In2GaAlO6 in R3, P = 7.5 GPa
functional: DFT (PBE)
ΔV/V: -4.235 %

ZrTi5 in P-6m2, P = 20 GPa
functional: DFT (PBEsol)
ΔV/V: -12.83 %

NbN in P6_3mc, P = 9 GPa
functional: DFT (PBEsol)
ΔV/V: -3.568 %

Ba2PbZr3O9 in P4/mmm, P = 10 GPa
functional: DFT (PBEsol)
ΔV/V: -5.239 %

LaYCuS4 in I4mm, at 10 GPa
functional: DFT (PBEsol)
ΔV/V: -8.820 %

MgPbF6 in P4/mmm, P = 3 GPa
functional: r2SCAN meta-GGA
ΔV/V: -4.121 %

Pb2SnTiO6 in P4/mmm, P = 4 GPa
functional: DFT (PBEsol)
ΔV/V: -2.148 %

PbRuP2 in R3m, P = 4 GPa
functional: DFT (PBEsol)
ΔV/V: -4.428 %